Calculated properties

Calculations on IrCoSi2 in Pmn21 with DFT-r2SCAN yield a density of 9.938 g/cm³, a mean distance to the nearest neighbour of 2.315 Å, a lattice constant a of 3.054 Å, a lattice constant b of 5.423 Å, a lattice constant c of 6.200 Å and a mean distance from the Co site to its 10 nearest neighbours of 2.575 Å.

With PBE+D3(BJ), we obtain for InB6As7 in Fmm2 a density of 4.399 g/cm³, a mean distance to the nearest neighbour of 1.985 Å, a lattice constant a of 7.118 Å, a lattice constant b of 24.79 Å, a lattice constant c of 6.024 Å and a mean distance from the As site to its first shell of neighbours of 1.968 Å.

Calculations on orthorhombic Cs2CoSiO4 in #36 (no spin) with DFT-PBEsol yield a density of 4.897 g/cm³ and a mean distance to the nearest neighbour of 2.016 Å.

Calculations on rhombohedral Hg2Cd3S2Se3 in #160 with DFT-PBEsol yield a density of 6.362 g/cm³, a mean distance to the nearest neighbour of 2.577 Å, a lattice constant a of 4.248 Å, a lattice constant c of 52.09 Å and a mean distance from the Cd site to its 4 nearest neighbours of 2.602 Å.

Calculations on orthorhombic rubidium yttrium copper sulfide RbY2CuS4 in #63 with DFT-PBEsol yield a density of 4.190 g/cm³, a mean distance to the nearest neighbour of 2.566 Å, a lattice constant a of 3.922 Å, a lattice constant b of 13.56 Å, a lattice constant c of 13.56 Å and a mean distance from the Rb site to its 6 nearest neighbours of 3.225 Å.

With DFT-PBEsol, we obtain for rhombohedral Sn2CSi2 in #160 a density of 4.812 g/cm³, a mean distance to the nearest neighbour of 2.276 Å, a lattice constant a of 3.873 Å, a lattice constant c of 48.71 Å and a mean distance from the C site to its 4 nearest neighbours of 2.240 Å.

With DFT-PBEsol, we obtain for half-Heusler HfNiSi (+2.25% uniaxial strain along [001]) a density of 9.245 g/cm³, a mean distance to the nearest neighbour of 2.492 Å, a shortest distance from Hf to its first shell of neighbours of 2.492 Å, a longest distance from Hf to its first shell of neighbours of 2.492 Å and a mean transverse strain of -0.575 %.

Calculations on orthorhombic niobium tungsten carbide NbWC2 in #25 with DFT-r2SCAN yield a density of 11.35 g/cm³, a mean distance to the nearest neighbour of 2.211 Å, a lattice constant a of 2.853 Å, a lattice constant b of 2.977 Å, a lattice constant c of 5.180 Å and a mean distance from the Nb site to its 6 nearest neighbours of 2.264 Å.